DFT results

compound, symmetry, system, experimental value, method, remark, result
Re5FeSn2, #38, pressurized to 15 GPa, -, PBEsol, -, volume per atom 14.7 Å³/atom
TiIr3O8, #12, uniaxial strain ε = +3.6% along [010], -, WC, -, density of states N(E) averaged over approximately EF ± 0.4 eV 0.420 states/eV per atom
B27 titanium monosilicide, -, uniaxial strain ε = +1% along [001], -, PBEsol, -, "density of states N(E) averaged over approximately EF ± 0.2 eV 0.309 states/eV per atom; strain-induced change in total energy 1.264 meV/atom; uniaxial stress (+ tensile, − compressive) 2.843 GPa"
CdI2-type MgI2, P-3m1, +1% biaxial strain in the (0001) plane, -, HSE06, -, computed E_gap 4.38 eV
MgScSe2I, #119, pressurized to 6 GPa, -, HSE03, -, computed E_gap 2.48 eV
ordered Ge0.25Si0.75, #12, uniaxial strain ε = +0.75% along [100], -, GFN1-xTB (tight binding), -, computed E_gap 0.34 eV
ordered Zr0.75Hf0.25O2, #123, pressurized to 1.5 GPa, -, LDA, doubtful, direction-averaged hole mass mh (harmonic mean) 0.713 m_0
tantalum(IV) telluride, -, sheet, -, PET-OMat-S (machine-learned potential), -, mean 2D Young's modulus 40.18 N/m
BaNi2PAs, #99, "AFM, alternating (100) planes", -, rVV10, doubtful, density of states N(E) averaged over approximately EF ± 0.4 eV 0.715 states/eV per atom
Ir2CoNi5Si8, #6, -, -, r²SCAN, -, volume per atom 12.5 Å³/atom
Au2BiScO4, #164, under biaxial strain of +0.75% in the (0001) plane, -, HSE06, -, computed E_gap 2.19 eV
Fe3CoMn3, Cm, -, -, PBEsol, doubtful, shortest center-to-vertex distance in the Mn coordination polyhedron 2.394 angstrom; maximum first-shell Mn–neighbour separation r_max 2.440 angstrom
lithium strontium orthosilicate, #152, -, "a = 5.023, c = 12.457 Å", PBEsol, -, unit-cell parameter a 5.012 angstrom; lattice parameter c 12.42 angstrom; ρ 3.569 g/cm³; average nearest-neighbour interatomic distance 1.833 angstrom; shortest center-to-vertex distance in the Li coordination polyhedron 1.931 angstrom; maximum first-shell Li–neighbour separation r_max 2.005 angstrom
Ge5SnN8, Pm, -, -, PBE, doubtful, direction-averaged hole mass mh (harmonic mean) 2.295 m_0
Sn3SiGe4, Cm, -1.5% uniaxial strain along [010], -, PBEsol, -, maximum first-shell Ge–neighbour separation r_max 2.649 angstrom; mean transverse normal strain 0.424 %
MnFe2Ni9, P-3m1, -, -, PBEsol, -, volume per atom 10.7 Å³/atom